{"compound": "corundum (alumina)", "system": "point defect C(i), lowest-energy structure on the migration pathway", "method": "HSE", "remark": "not checked against measurements", "lowest principal value of the elastic dipole (positive if it expands the crystal) (charge -2, Fermi level at the valence band top) [eV]": 3.4, "middle principal value of the elastic dipole (positive if it expands the crystal) (charge -2, Fermi level at the valence band top) [eV]": 33.0, "highest principal value of the elastic dipole (positive if it expands the crystal) (charge -2, Fermi level at the valence band top) [eV]": 38.2}
{"compound": "zinc-blende aluminum arsenide", "space_group": "F-43m, cubic", "system": "point defect Ca(Al)", "method": "HSE", "remark": "not checked against measurements", "highest stable charge [e]": 1, "lowest stable charge [e]": -1}
{"compound": "Pca2₁ Hf0.5Zr0.5O2", "system": "(011) thin film under -3% biaxial strain, one quasirandom Hf16Zr16O64 supercell", "method": "r2SCAN+rVV10", "remark": "not checked against measurements", "mean static permittivity (at fixed strain)": 22.0, "static permittivity normal to the film (at fixed strain)": 23.8, "mean optical permittivity": 4.92, "static permittivity along the long axis a (at fixed strain)": 18.3, "static permittivity along b (at fixed strain)": 23.7, "static permittivity along the polar axis c (at fixed strain)": 24.0}
{"compound": "glassy Hf2Si2O5N2", "system": "reaction Si-N + H2O → Si-OH + H-N of one molecule with one Si-N bond, one site selected as typical, initial bond length 1.69 Å, attacked Si linked to 2 O and 2 N, leaving-group N to 3 Si at 120° and 151° to the bond being broken", "method": "transition-state theory on r2SCAN+rVV10", "remark": "not checked against measurements; a learned potential made the glass; other bonds change too; the search is unsure in glasses with a metal; the attacked bond doesn't fully break; no tunnelling or back reaction", "log10 of the rate per bond in s⁻¹ (in equilibrium with the gas at 1 bar, 400 °C)": -9.7, "log10 of the rate per bond in s⁻¹ (in equilibrium with the gas at 1 bar, 900 °C)": -1.8}